Calculated properties

At the DFT-r2SCAN level, TiVAg [I4/mmm, tetragonal] shows a formation energy of 0.07 eV per atom.

According to DFT-r2SCAN, Au6InGa [P4/mmm, tetragonal] has a formation energy of -0.06 eV per atom.

According to DFT-r2SCAN, TiTa2Rh5 [Pbam, orthorhombic] has a formation energy of -0.67 eV per atom.

At the r2SCAN+rVV10 level, W2MoTe4Se2 [P-6m2, hexagonal] shows a formation energy of -0.27 eV per atom.

According to DFT-r2SCAN, Ac2Fe2Ge2N [C2/m] has a formation energy of -0.69 eV per atom.

At the DFT-r2SCAN level, K3SmEr2O6 [C2/m, monoclinic] shows a formation energy of -3.02 eV per atom.

According to DFT-r2SCAN, Ni2RuPd [P4/mmm, tetragonal] has a formation energy of 0.10 eV per atom.

According to r2SCAN+U, Ca2CeVO6 [P21/c, monoclinic] has a formation energy of -3.17 eV per atom.